According to LDA, a wurtzite ZnTe(11-20) slab (film thickness 4.3 Å) has an ionisation energy of 5.87 eV. As measured, ZnTe (F-43m) has an ionisation energy of 5.79 eV.
At the PBE level, the (110) surface of stishovite (SiO2) (space group P42/mnm) (14.7 Å film) shows an ionisation energy of 7.82 eV. Experiment gives SiO2 (amorphous) an ionisation energy of 9.4 eV.
At the PBEsol level, the (11-20) surface of GeSb2Se4 (space group R-3m) (7.6 Å film) shows an ionisation energy of 4.80 eV.
At the WC level, a rhombohedral CdSiN2(11-20) slab (space group R3m) (film thickness 9.5 Å) shows an ionisation energy of 5.09 eV.
At the PBE+D3(BJ) level, the (001) facet of stranskiite (CuZn2As2O8) (film thickness 12.6 Å) shows an ionisation energy of 7.69 eV.
At the PBEsol level, the (001) facet of cubic MgF2 (magnesium fluoride) (space group Pa-3) (film thickness 9.9 Å) shows an ionisation energy of 8.26 eV.
According to PBEsol, the (110) surface of Lu2Si2O7 (space group C2/m) (5.3 Å film) has an ionisation energy of 6.43 eV.
At the PBE level, the (11-20) surface of hexagonal CsMgCl3 (space group P63/mmc) (7.4 Å film) shows an ionisation energy of 6.78 eV.
At the PBE level, the (100) surface of Pb5Se4Te (space group C2/m) (12.6 Å film) shows an ionisation energy of 4.51 eV.
At the HSE06 level, the (11-20) surface of Be3ZnS2Te2 (space group R3m) (5.8 Å film) shows an ionisation energy of 6.18 eV.
At the PBE level, the (001) facet of orthorhombic KNaTe (potassium sodium telluride) (space group Pnma) (film thickness 9.4 Å) shows an ionisation energy of 3.48 eV.
At the WC level, a two-dimensional structure of monoclinic W3MoS7Te (space group Cm) (N = 2 layers) (remark: doubtful) shows an ionisation energy of 4.72 eV.